Calculations on zirconium titanium cobalt silicide (ZrTiCoSi₂) in #119 with r2SCAN meta-GGA yield a net magnetization of 0.3 μB per atom.
Calculations on I_Te in pyrite-type RuTe₂ (1 in 16) with DFT (PBEsol) (remark: doubtful: it includes the strain energy of another functional's geometry) yield a substitutional energy of 0.7 eV.
With r2SCAN meta-GGA, we obtain for a (110)-oriented surface of Ti₂RuCu intermetallic in #123 (6.5 Å film) a mean nearest-neighbour distance of 2.570 Å, a separation of the film's two opposite outermost atomic planes of 4.408 Å and a shortest interatomic contact of 2.520 Å.
With DFT (PBE), we obtain for ordered Sn₀.₂₅Ge₀.₁₂₅Si₀.₆₂₅ in #6 a bulk elastic modulus of 67 GPa.
With PBE+D3(BJ), we obtain for a sheet of In2PBr in Pmn21 (1 layer) a mean nearest-neighbour distance of 2.666 Å, an out-of-plane distance between the outermost atoms of 9.525 Å, a unit-cell edge length a of 3.847 Å and a lattice parameter b of 5.431 Å.
Calculations on lead bismuth telluride (PbBi₄Te₇) in #164 with revPBE+D3(BJ) yield a calculated widest gap in the density of states around EF of 0.476 eV and a calculated E_gap (HOMO-LUMO) of 0.476 eV. In experiments on it, the band gap is 0.2 eV.
With DFT (PBEsol), we obtain for the (11-20) surface of Al2O3 in R-3 (7.2 Å film) a surface energy per unit area of 1.9 J m-2. Experimentally, Al2O3 (phase not stated) has a mean surface energy of 0.905 J/m² (polycrystal).
Calculations on Pb_Sn in bct Sn in #139 (12.5% Pb) with r2SCAN meta-GGA yield a N(E) within ~0.4 eV of EF of 0.530 states/eV per atom.
Calculations on B2 ZrRu with r2SCAN meta-GGA yield a N(E) within ~0.4 eV of EF of 0.298 states/eV per atom.
Calculations on a film with its surfaces parallel to the (010) planes of ordered Ba₀.₅Sr₀.₅Mg (about 8 Å thick (on the ordered crystal's own axes)) with DFT (PBE) yield a work function φ of 2.7 eV.
With DFT (PBEsol), we obtain for TiSiN₂O in #9 a shortest interatomic contact of 1.636 Å.
Calculations on a (110)-oriented surface of W (11.3 Å film) with PET-MAD-S 1.6 (machine-learned potential) yield a surface energy per unit area of 3.5 J m-2. When W (bcc, Im-3m) is measured, the mean surface energy is 2.8 J/m².
Calculations on a (0001)-oriented surface of rh-In₂O₃ (9.7 Å film) with WC yield an E_vac − E_CBM of 5.1 eV. Measurements on In2O3 (Ia-3) find an electron affinity of 4.5 eV.
Calculations on a (112̄0)-oriented surface of HfAl intermetallic in #187 (10.7 Å film) with DFT (PBEsol) yield a N(E) within ~0.2 eV of EF of 0.595 states/eV per atom.
Calculations on a (101̄0)-oriented surface of Zr₃CN₂ in #164 (8.5 Å film) with DFT (PBEsol) yield a mean nearest-neighbour distance of 2.139 Å, a separation of the film's two opposite outermost atomic planes of 7.112 Å and a shortest interatomic contact of 2.026 Å.
With HSE06 hybrid DFT, we obtain for ZnRh2O4 in Fd-3m a calculated widest gap in the density of states around EF of 2.885 eV and a calculated E_gap (HOMO-LUMO) of 2.885 eV. In the lab, it shows a band gap of 2.1 eV (normal spinel, approximate value, ligand-field gap).
With DFT (PBE), we obtain for ordered AlP₀.₅As₀.₅ in #115 a calculated widest gap in the density of states around EF of 1.276 eV and a calculated E_gap (HOMO-LUMO) of 1.276 eV.
With HSEsol, we obtain for neutral Va_In in ordered In₀.₂₅Ga₀.₇₅As in #215 (32-atom cell) (remark: doubtful: the moment doesn't fit the electron count, so bands are partly filled on this k-mesh) a calculated widest gap in the density of states around EF of 0.472 eV, a calculated E_gap (HOMO-LUMO) of 0.000 eV, a total magnetization of the cell of 0.750 Bohr magnetons and a largest local spin magnetic moment μ_spin of 0.076 Bohr magnetons. As measured, In0.25Ga0.75As (alloy, F-43m) has a band gap of 1.18 eV (film, strained on GaAs, optical measurement).
With Stillinger-Weber (force field), we obtain for ordered Cd₀.₃₇₅Hg₀.₁₂₅Zn₀.₅Se in #160 a volume per atom of 25 A^3/atom.
With HSE06@PBE, we obtain for a (112̄0)-oriented surface of h-MgO in #194 (7.0 Å film) a calculated bandgap energy of 4.5 eV. In experiments on bulk MgO (magnesia, Fm-3m), the band gap is 7.8 eV.
Calculations on Zn₆SeSTe₄ in #21 with PW91 (remark: doubtful: it includes the strain energy of another functional's geometry) yield an energy of mixing ΔE_mix (reference states: Zn₃STe₂ and Zn₃SeTe₂, both in space group I4̄m2) of -0.478 meV/atom.
With revPBE, we obtain for a (010)-oriented surface of ordered Ga₀.₄Al₀.₆P₀.₈As₀.₂ in #8 (7.8 Å film) a calculated bandgap energy of 1.3 eV.
Calculations on AgHg₃Li₁₂ intermetallic in #221 with SevenNet-l3i5 (machine-learned potential) yield a Hill shear modulus of 6.95 GPa, a Young's modulus E in the Hill approximation of 18.81 GPa, a Γ-point frequency of the computational cell's topmost phonon branch of 321.5 cm⁻¹, an energy of mixing ΔE_mix (reference states: HgLi₃ and AgLi₃, both in space group Fm3̄m) of 4.549 meV/atom and a polycrystalline Poisson's ratio ν (Hill average) of 0.352.
Calculations on an isolated sheet of TlGaGe₂Te₂ in #160 (2 layers) with PBE+D3(BJ) yield a mean nearest-neighbour distance of 2.613 Å, an out-of-plane distance between the outermost atoms of 20.59 Å and an average interlayer spacing of 11.87 Å.